DFT (PBEsol) predicts that HfTaGe2As2 (P4mm) has an E_form of -0.59 eV per atom. DFT (r2SCAN) predicts that ordered In0.5Al0.5P (Pmn2_1) has a shear modulus μ of 42 GPa and a modulus of elasticity in tension of 107 GPa.